Simulation summary

Q: What does r2SCAN+rVV10//rev-vdW-DF2 give for scission of surface-bound Al(CH₃)₃ into surface-bound Al(CH₃)₂ and CH₃ on Mo(111) (remark: this method puts whole depositions too far uphill)?
A: The reaction energy at infinite separation of the adsorbed species is 0.02 eV.

Task: estimate the optB88-vdW//r2SCAN+rVV10 result for the reaction O-[C3H9Si]* + CoCp2 → O-Co(C5H5)* + [C3H9Si]C5H5 (CoCp2 = bis(cyclopentadienyl)cobalt) at a full inhibitor layer of (dimethylamino)trimethylsilane (bound by SiMe3(NMe2) + H* → SiC3H9* + C2H7N; 0.7 per nm²) on methylated amorphous SiO2 (a model of SiOCH), with 2.8 Si-CH3 and 1.4 OH per nm² (1.45 nm² cell) (remark: not checked against measurements; its electronic state is in doubt; one patch of a glass that a learned potential made; the slab may have a lower form).
Answer: ΔE_rxn (separated reactants → separated products) 2.25 eV

Task: estimate the RPBE//r2SCAN+rVV10 result for the etch step (*Ge)(*GeCl)(*Si)SiCl → the surface without it + SiCl2(g) (SiCl2 leaving, with its neighbour's Cl) on Si0.5Ge0.5(100)-(2×1), with one Cl on each dimer atom (1.22 nm² cell) (remark: r2SCAN+rVV10 missed its lab check on desorption; for the first to leave a perfect terrace; one random arrangement of the alloy; other bonds change too).
Answer: reaction energy to the separated products 2.61 eV

Q: What does RPBE//rev-vdW-DF2 give for the reaction cyclo[C(CH(CH2)2)CCHC(CH3)(O)CCH]* → cyclo[C(CH(CH)(CH2))CCHC(CH3)(O)CCH]* + H* on Ru(10-15) (remark: not checked against measurements)?
A: The reaction energy at infinite separation of the adsorbed species is -0.38 eV.

Task: estimate the rev-vdW-DF2 result for NHNH(ads) → 2 NH(ads) on TiN(100) with N/Ti termination (remark: not checked against measurements).
Answer: reaction energy at infinite separation of the adsorbed species 0.05 eV

Task: estimate the r2SCAN+rVV10 result for the reaction [C2H3O2]* + HfCl4 → Cl* + [C2H3O2]HfCl3* at a full inhibitor layer of acetic acid (bound by AcOH + OH* → C2H3O2* + H2O; 6.7 per nm²), less one molecule per cell, on non-crystalline HfO₂ with 6.7 surface OH groups per square nanometer (simulation cell cross-section 1.19 nm²) (remark: not checked against measurements; in the adsorbed product the ligand only bridges to the surface; one patch of a glass that a learned potential made).
Answer: E(adsorbed products) − E(separated reactants) -1.51 eV

Task: estimate the RPBE//rev-vdW-DF2 result for the loss of one H atom from adsorbed CH₃C(O)CHCCHCH to the Ir(111) surface, leaving CH₃C(O)CHCCHC* and H* (remark: not checked against measurements).
Answer: reaction energy at infinite separation of the adsorbed species 0.09 eV

Task: estimate the r2SCAN on r2SCAN+rVV10 geometries result for the reaction Si-O + NH3 → Si-NH2 + H-O of one molecule with one Si-O bond in amorphous SiO2 with one OH group to six Si (modelled as Si36O75H6) (at one 1.63 Å bond picked for a low transition state, with the attacked Si bonded to 4 O, and the leaving O to 2 Si at an angle of 138° to the bond) (remark: the same calculation in r2SCAN+rVV10 missed its lab check on reaction energies; the glass is a bond-switching model).
Answer: reaction energy relative to the gas-phase molecule and the pristine glass (negative = exothermic) 0.21 eV

Task: estimate the rev-vdW-DF2 result for the reaction Al(CH3CH(CH2)CH3)2* → Al(CH3CH(CH2)CH3)* + CH3CH(CH2)CH3* on Al-terminated γ-TiAl(110) (remark: this method puts whole depositions too far uphill).
Answer: reaction energy at infinite separation of the adsorbed species -0.10 eV

Q: What does RPBE//r2SCAN+rVV10 give for the reaction H(g) + F* → HF(g) (abstraction by a radical) at a surface Si atom on F-passivated Si(001)-(2×1) (periodic surface cell, 2.36 nm²) (remark: not checked against measurements)?
A: The ΔE_rxn from the separated reactants to the separated products is -0.48 eV.

Task: estimate the RPBE//rev-vdW-DF2 result for Al(CH₃)₃I(a) → Al(CH₃)₂I(a) + CH₃(a) at the Al-terminated Al₃Ta(110) surface (remark: this method puts whole depositions too far uphill).
Answer: reaction energy at infinite separation of the adsorbed species -0.39 eV

Task: estimate the r2SCAN+rVV10//rev-vdW-DF2 result for the reaction OH* → H* + O* on Si-terminated tetragonal MoSi2(112) precovered with 14.5 O per nm² (cell cross-section 1.24 nm^2) (remark: not checked against measurements; the surface itself rearranges; the layer rearranges into a lower form than its reference; the layer has a lower arrangement that the search missed; may include a further rebuilding of the surface).
Answer: reaction energy at infinite separation of the adsorbed species -0.36 eV

Q: What does optB88-vdW//rev-vdW-DF2 give for Pt(CH₃)(CO)* → Pt(CH₃)* + CO* on Si-terminated PtSi(011) (b < a < c) (remark: this method puts whole depositions too far uphill; a pose with a barely broken bond is lower)?
A: The reaction energy at infinite separation of the adsorbed species is 0.71 eV.

Task: estimate the ωB97M-V//r2SCAN+rVV10 result for the reaction N-H* + Hf(MeCp)2Me2 → N-Hf(MeCp)Me2* + MeCpH (Hf(MeCp)2Me2 = dimethylbis(methylcyclopentadienyl)hafnium) on a-Si₃N₄ slab terminated by NH₂ (4.3 nm⁻²) and NH (4.3 nm⁻²) (simulation cell cross-section 2.33 nm²) (remark: not checked against measurements; its edge-sharing tetrahedra may be unusually reactive; one patch of a glass that a learned potential made; the slab has a lower form).
Answer: E(adsorbed products) − E(separated reactants) -0.34 eV, ΔE_rxn (separated reactants → separated products) 0.33 eV and energy of desorption of the volatile product 0.67 eV

Q: What does RPBE//rev-vdW-DF2 give for W(CH₃)₂(a) → W(CH₂)(CH₃)(a) + H(a) on the Si-terminated (112) face of the tetragonal polymorph of WSi₂ (remark: this method puts whole depositions too far uphill)?
A: The reaction energy at infinite separation of the adsorbed species is -0.33 eV.

Q: What does rev-vdW-DF2//r2SCAN+rVV10 give for the reaction Mo(NMe2)4 → C8H23MoN4* + H* (by C-H scission; Mo(NMe2)4 = tetrakis(dimethylamido)molybdenum) at a full inhibitor layer of butanethiol (bound by BuSH → C4H9* + S* + ½ H2; 2.7 per nm²), less one molecule per cell, on bare tungsten(110) (simulation cell cross-section 1.48 nm²) (remark: not checked against measurements)?
A: The E(adsorbed products) − E(separated reactants) is -1.16 eV.

Task: estimate the r2SCAN+rVV10//rev-vdW-DF2 result for acac loss from adsorbed SiH₂OC(CH₃)(CHC(CH₃)(O)), giving acac* + SiH₂*, on Ni/Si-terminated NiSi(111) (acac: acetylacetonate) (remark: not checked against measurements).
Answer: reaction energy at infinite separation of the adsorbed species -0.06 eV

Q: What does optB88-vdW//rev-vdW-DF2 give for the loss of one H atom from adsorbed CH₃NC(CH₃)NC to the Rh(111) surface, leaving CH₂NC(CH₃)NC* and H* (remark: not checked against measurements)?
A: The reaction energy at infinite separation of the adsorbed species is -0.09 eV.

Task: estimate the rev-vdW-DF2 result for the loss of one H atom from adsorbed CH₂N to the Ni(111) surface, leaving HCN* and H* (remark: not checked against measurements).
Answer: reaction energy at infinite separation of the adsorbed species -0.11 eV

Task: estimate the rev-vdW-DF2 result for scission of surface-bound Al(CH₃)₃Cl into surface-bound Al(CH₃)₂Cl and CH₃ on the Al/Rh termination of RhAl(110) (remark: this method puts whole depositions too far uphill; a pose with a barely broken bond is lower).
Answer: reaction energy at infinite separation of the adsorbed species -0.72 eV

Task: estimate the rev-vdW-DF2 result for *MoOCl₄ + *SiH₃ → *MoOCl₃ + *SiH₃Cl on Si-terminated Mo₃Si(110) (remark: this method puts whole depositions too far uphill).
Answer: reaction energy at infinite separation of the adsorbed species -0.54 eV

Task: estimate the HSE06-D3(BJ)//r2SCAN+rVV10 result for the reaction O-H* + Ru(EtCp)2 → O-Ru(EtCp)* + EtCpH (Ru(EtCp)2 = bis(ethylcyclopentadienyl)ruthenium) at a full inhibitor layer of ethanol (bound by EtOH + OH* → C2H5O* + H2O; 5.4 per nm²) on amorphous Al2O3 with 7.2 OH per nm² (1.11 nm² cell) (remark: not checked against measurements; one patch of a glass that a learned potential made; the slab has a lower form).
Answer: ΔE_rxn (separated reactants → separated products) 2.84 eV

Q: What does optB88-vdW//rev-vdW-DF2 give for the elementary step CH₃C(CH₂)NC(CH₃)NC(CH₂)CH₂* → CH₂C(CH₂)NC(CH₃)NC(CH₂)CH₂* + H* on the Ni-terminated (100) surface of δ-Ni₂Si (axes b < a < c) (remark: not checked against measurements)?
A: The reaction energy at infinite separation of the adsorbed species is 0.35 eV.

Q: What does optB88-vdW//rev-vdW-DF2 give for the reaction CH3N(CH3)CH2CN(CH)CH3* → CH3N(CH2)CH2CN(CH)CH3* + H* on Al/Co-terminated CoAl(110) (remark: not checked against measurements)?
A: The reaction energy at infinite separation of the adsorbed species is -0.30 eV.

Q: What does ωB97M-V//r2SCAN+rVV10 give for the reaction O-[C3H9Si]* + HfCl4 → O-HfCl3* + [C3H9Si]Cl at a full inhibitor layer of (dimethylamino)trimethylsilane (bound by SiMe3(NMe2) + H* → SiC3H9* + C2H7N; 3.4 per nm²) on non-crystalline TiO₂ with 4.1 surface OH groups per square nanometer (simulation cell cross-section 1.46 nm²) (remark: not checked against measurements; includes a rearrangement of the surface; one patch of a glass that a learned potential made)?
A: The E(adsorbed products) − E(separated reactants) is -1.43 eV.